{"compound": "bare Mo(110)", "system": "reacted H2O (split into OH (on Mo) and H (on Mo)), coverage 0.89 per nm²", "method": "r2SCAN on r2SCAN+rVV10 geometries", "remark": "other products may be lower", "post-adsorption work function φ [eV]": 4.23}
{"compound": "bare C54-TiSi2(001) versus amorphous SiO2 with 4.1 OH per nm²", "system": "initial uptake of tricarbonyl(trimethylenemethane)ruthenium after the inhibitor butylphosphonic acid (100 Pa; a layer with a one-molecule gap in each cell wherever it stays), precursor at 10 Pa", "method": "transition-state theory on r2SCAN+rVV10 (no better than guessing on published processes)", "remark": "this method missed its lab check on sticking probabilities; first steps on ideal surfaces, not a film's selectivity; one patch of a glass that a learned potential made; the limits are for a further step that takes 1 s or no time; the reference surface relaxed to a lower form; the slab has a lower form; this approach missed its lab check on selectivity; uptake on SiO2 may be too high; uptake on TiSi2(001) is rough", "lower limit of lg(r_TiSi2(001)/r_SiO2) at 150 °C": -1.8, "lower limit of lg(r_TiSi2(001)/r_SiO2) at 250 °C": -1.5, "upper limit of log10 of the uptake rate on TiSi2(001) over that on SiO2 at 150 °C": -0.4, "upper limit of log10 of the uptake rate on TiSi2(001) over that on SiO2 at 250 °C": -0.5}
{"compound": "gaseous InOBr⁺", "system": "doublet, rearranged, cation of: bromooxoindium", "method": "ωB97X-D3(BJ)", "harmonic wave number ν̃ of vibration 2 of 4 in order of increasing energy [cm⁻¹]": 43, "harmonic wave number ν̃ of vibration 3 of 4 in order of increasing energy [cm⁻¹]": 101, "harmonic wave number ν̃ of vibration 4 of 4 in order of increasing energy [cm⁻¹]": 866}
{"compound": "7.6×10²⁰ cm⁻³ Sb-doped SiC (polytype 3C, F-43m, Si-site dopant fraction 1.56%)", "system": "neutral dopants arranged periodically, fixed undoped r2SCAN cell, without spin-orbit interaction", "method": "HSE06 on r2SCAN geometries", "remark": "not checked against measurements", "Fermi energy measured from the bottom of the conduction band in the dopant-free host with as many added electrons and a uniform neutralizing background [eV]": 0.436}
{"compound": "deprotonation of [Al(NO3)(H2O)5]²⁺ in water to give [Al(NO3)(OH)(H2O)4]⁺ and H⁺", "system": "ligand, in any protonation state: nitrate", "method": "ωB97M-V/SMD//B3LYP-D4 with 12 explicit outer waters plus a DLPNO-CCSD(T) correction found without them", "remark": "the same calculation in ωB97M-V/SMD missed its lab check; the method's mean absolute error on like measurements is 1.9 log units", "acid dissociation exponent at 25 °C": 5.4}
{"compound": "MoF6 adsorbed on the clean anatase TiO2(101) surface", "system": "non-dissociative adsorption, θ = 0.86 nm⁻²", "method": "r2SCAN+rVV10", "remark": "not checked against measurements; at best metastable, as a reacted form is lower in r2SCAN+rVV10", "E_ads (negative for stable adsorption) [eV]": -0.65}
{"compound": "Cu adatom on Al-terminated D513 Cu2Al3(0001)", "system": "bulk-terminated surface", "method": "RPBE", "remark": "the same calculation in r2SCAN missed its lab check on pure metals' adatoms; no saddle was resolved above the path's highest minimum; the saddle point is unconfirmed; another, rearranged cut of this plane is lower; this ideal face wouldn't be stable in equilibrium", "Em [eV]": 1.08}
{"compound": "Cl adsorbed on clean cubic TaN(100), coverage 15.6 nm⁻²", "system": "0.77 nm² slab cell", "method": "r2SCAN+rVV10", "remark": "a rebuilt layer, which a real surface needn't reach; r2SCAN+rVV10's magnetism here may be an artefact; the slab may be too thin; the starting surface has a lower form", "mean net Bader charge on added Cl coordinated to 2 Ta and lying more than 0.6 Å below at least one of them [e]": -0.66, "average distance between added Cl and its bonded Ta neighbors (2 in all, at least one more than 0.6 Å above it) [angstrom]": 2.490}